First-principles data

C2H4 adsorbed on Si-terminated IrSi(011) (axes b < a < c) by r2SCAN+rVV10//rev-vdW-DF2 (remark: the same calculation in rev-vdW-DF2 missed its lab check) => adsorption energy (negative if bound) -1.43 eV, formation energy (against CH4(g) and H2(g)) 1.18 eV
conversion of Mo(NH2)Cl4* and H* to Mo(NH2)Cl3* and HCl* on the mixed Mo–N termination of β-Mo2N(001) by harmonic transition-state theory on rev-vdW-DF2 (remark: this method missed its lab check on barriers; only an estimate, as no saddle converged) => log10 of the forward rate constant in s⁻¹ (200 °C, per site at unit coverages) -4.4, log10 of the forward rate constant in s⁻¹ (300 °C, per site at unit coverages) -1.2, log10 of the forward rate constant in s⁻¹ (400 °C, per site at unit coverages) 1.0, log10 of the backward rate constant in s⁻¹ (300 °C, per site at unit coverages) 8.9
Cl on O's site in amorphous In-Zn oxide (In:Zn = 1:3), at an O site originally bonded to Zn at 1.95 Å, Zn at 1.98 Å, Zn at 2.01 Å, In at 2.22 Å by DD-PBE0 (remark: a learned potential made the glass; not checked against measurements; one site in one model) => reaction energy of filling the O vacancy (negative if favourable) (from ½Cl2, charge 0 when empty and +1 when filled, Fermi level at the conduction band minimum) -1.82 eV, reaction energy of filling the O vacancy (negative if favourable) (from ½Cl2, charge +2 when empty and +1 when filled, Fermi level at the conduction band minimum) -3.39 eV
single Ta-for-Sc substitution 0.2 Å under the mixed Al–Sc termination of Al3Sc(111) by rev-vdW-DF2 => height of Ta above the clean surface's top atoms -0.47 Å, displacement of Ta from the lattice site 0.23 Å, distance from Ta to the nearest Al 2.69 Å, Bader charge of Ta -0.71 e, largest displacement of a host atom 0.07 Å
the gas-phase dissociation OsBr⁻ → Os + Br⁻ by ωB97M-V//ωB97X-D3(BJ) (remark: not checked against measurements; includes a large, rough spin-orbit shift) => dissociation energy at 0 K 1.44 eV
CuAu-ordered AlGaAs2 (P-4m2), oxygen interstitial, ordered alloy by r2SCAN meta-GGA => distance from the O atom to its nearest neighbour, Al (charge 0) 1.71 Å, distance from the O atom to its nearest neighbour, Al (charge -2) 1.82 Å
F-terminated Si(111) with one F per top-layer Si atom, etch step (*Si)2SiF2 + H(g) → (*Si)SiHF2 + *Si• (H• breaking the Si-Si back bond; once the site has reacted with 1 F2), lateral cell area of 1.15 nm² by HSE06-D3(BJ)//r2SCAN+rVV10 (remark: not checked against measurements; an adsorbed atom starts beneath the surface) => reaction energy (from the separated reactants to the product) -1.47 eV
α-cristobalite SiO2(101) with 4.9 single silanols per nm², after replacing 4.9 OH per nm² by F, removal of one surface atom as SiF4(g), lateral cell area of 1.63 nm² by r2SCAN+rVV10 (remark: not checked against measurements; an upper bound) => removal energy (at the easiest site found, with any ligands taken from the surface) 11.68 eV
Al adatom on Al/Ta-terminated D022 Al3Ta(112), ideal, unreconstructed surface by RPBE (remark: the same calculation in r2SCAN missed its lab check on pure metals' adatoms; uses lower magnetic states in which it wasn't relaxed) => migration barrier (along [11-1]) 0.14 eV, activation energy of diffusion, formation plus migration (along [11-1], stoichiometric crystal at 300 °C) 0.76 eV, migration barrier (across [11-1]) 0.33 eV, activation energy of diffusion, formation plus migration (across [11-1], stoichiometric crystal at 300 °C) 0.95 eV
gas-phase reaction GaBr3(SMe2) → GaBr3 + Me2S by PBE0-D3(BJ) => Ga-S distance to the leaving ligand in the reactant 2.415 Å, total Wiberg-Mayer bond order to the leaving ligand 0.54, relaxed force constant of the bond that breaks 86 N/m, Bader charge on the leaving ligand in the reactant 0.20 e, electronic dissociation energy to unrelaxed fragments 148 kJ/mol
slab model of the tetragonal ZrO2 (101) surface (P42/nmc, free-standing, 8 cation layers), Miller indices refer to a 3.6 × 3.6 × 5.2 Å cell, 4 O per 45 Å² cell on each surface replaced by 2 F each by r2SCAN+rVV10 (remark: not checked against measurements; it may have no barrier to the lower form; only metastable) => mean bond length of F bound to 1 cation (at the face with the higher vacuum level) 1.89 Å, mean Bader charge of F bound to 1 cation (at the face with the higher vacuum level) -0.65 e, mean bond length of F bound to 2 cations (at the face with the higher vacuum level) 2.17 Å, mean Bader charge of F bound to 2 cations (at the face with the higher vacuum level) -0.73 e, mean bond length of F bound to 3 cations (at the face with the higher vacuum level) 2.23 Å, mean Bader charge of F bound to 3 cations (at the face with the higher vacuum level) -0.78 e
the gas-phase dissociative electron attachment e⁻ + PI2 → PI⁻ + I by ωB97M-V//ωB97X-D3(BJ) (remark: not checked against measurements) => thermochemical threshold energy at 0 K 0.49 eV